[r²SCAN] ZrPtGa2 (Cmcm): shear modulus μ = 67 GPa, Young's modulus E = 175 GPa
[r2SCAN+rVV10] CaHgCdF6(11-20) surface (P-6): surface energy = 0.81 J m⁻²
[HSE] Sr3WN4 (Pmn21): calculated Eg = 3.18 eV
[G₀W₀@r2SCAN (with r2SCAN's spin-orbit coupling added)] Sr3InN3 (P63/m): smallest direct bandgap in single-shot GW (G₀W₀) with spin–orbit effects = 1.22 eV, calculated minimum direct gap minus fundamental gap from G0W0 with spin-orbit coupling = 0.16 eV
[r2SCAN+rVV10] Ag2Cd7S8 (P-4m2): calculated Eg = 0.58 eV
[HSE06+D3] Cd2GeS4 (I-4): calculated minimum direct band gap = 2.90 eV, bandgap calculated with spin–orbit coupling (SOC) = 2.87 eV, calculated density = 4.46 g/cm^3, energy relative to competing phases = 5 meV per atom
[r2SCAN+rVV10] Zr5Se8 (Cm): exfoliation energy = 22.5 meV Å⁻², exfoliation energy E_exf (dispersion term omitted) = 5.6 meV Å⁻²
[GGA-PBEsol] CsYHf2Zr2N6 (P-3m1): shear modulus μ = 103 GPa, Young's modulus E = 257 GPa
[r2SCAN+rVV10] GePSe (Pnna): net magnetic moment μ = 0.00 Bohr magnetons per atom
[r2SCAN+rVV10] Ce4Bi2O (I4/mmm) (remark: the magnetic order is undecided): maximum local magnetic moment = 1.30 μB, magnetization = 0.43 T, absolute spin polarisation at the Fermi level = 61 %, energy of the lowest non-ferromagnetic order relative to the ferromagnetic state = -17 meV per magnetic atom
[r2SCAN+rVV10] BaGe3 (P63/mmc), (0001) surface: surface energy = 0.51 J m⁻²
[r²SCAN] Li3Ti3Ta5Ir8Si8 (R3m): calculated minimum direct band gap = 1.04 eV
[DD-RSH-CAM] Cs2LiGaAs2 (Ibam): calculated electronic band gap from the dielectric-dependent range-separated hybrid DD-RSH-CAM = 1.98 eV
[r²SCAN] K2SnS3(001) surface (Pnma): VBM depth below vacuum = 3.45 eV
[r2SCAN-L] TiRh3Al2 (P4/nmm): heat of formation = -1.01 eV atom⁻¹
[r²SCAN] Ag2Al2O5 (C2/m): calculated density = 5.60 g/cm^3, E_coh per atom = 4.85 eV atom⁻¹
[r²SCAN] LiSr23Zr4O32(001) surface (Cm): surface energy = 0.62 J m⁻²
[r²SCAN] BiIn2O3F3(10-1) surface (P-1): surface energy = 0.73 J m⁻²
[r²SCAN] Na3SbO (P1): calculated density = 3.09 g/cm^3, energy relative to competing phases = 53 meV per atom, E_coh per atom = 2.77 eV atom⁻¹
[r2SCAN+rVV10] Rb2Cu2ZrTe4 (C222): V/N = 31.2 Å³ per atom
[r²SCAN] CsLa7Ge3Te5 (P21/m): V/N = 35.5 Å³ per atom
[HSE] GaSnTaO6 (P42nm): calculated minimum direct band gap = 3.91 eV, bandgap calculated with spin–orbit coupling (SOC) = 3.92 eV
[r²SCAN] Ba2YBiO6(10-14) surface (R-3): surface energy = 1.15 J m⁻²
[HSE] GdNb2O6 (P-1): calculated Eg = 1.42 eV